With r²SCAN+rVV10, we obtain for hole self-trapping in BS2 (#14) (remark: no self-trapped carrier was found) a trapping energy E_trap of 0.00 eV.
With HSE06, we obtain for an aluminum–zinc defect pair (Al_In–Zn_In) in bixbyite In2O3 (#206) a total magnetization for charge state q = 0 of 1 μ_B and a total magnetization for charge state q = -1 of 0 μ_B.
With r²SCAN+rVV10 with HSE06 band edges, we obtain for nitrogen substituting for oxygen (N_O) in orthorhombic antiperovskite Sr3SiO an acceptor ionization energy (0/1-) of 0.01 eV and a charge-state transition level (0/1-) under the CBM of 0.70 eV.
Calculations on the (100) Heusler InAu2Pr surface (outermost layer 2 Au, subsurface PrIn and, on the other side, outermost layer PrIn, subsurface 2 Au) with r2SCAN yield an avg. surface energy γs of 1.08 J m-2 and a mean surface stress (fxx + fyy)/2 (tension positive) of 1.1 N/m.
Calculations on the (110) face of yttrium aluminum oxide (Y3AlO6) (#36) (outermost layer O, subsurface Y, O and Al, from the bulk band edges) with HSE06 yield an ionization potential (IP) of 6.14 eV.
With r²SCAN+rVV10, we obtain for Ca3GeI8 (#166) an atomic volume of 39.3 Å³ per atom.
Calculations on double perovskite RhMgLa2O6 with r2SCAN yield an enthalpy of formation of -2.79 eV/atom.
Calculations on the (101) face of neodymium ruthenium phosphide (NdRu2P2) (#139) (outermost layer P, subsurface Ru) with r2SCAN yield a displacement of surface phosphorus atoms away from the middle of the slab of 0.00 Å.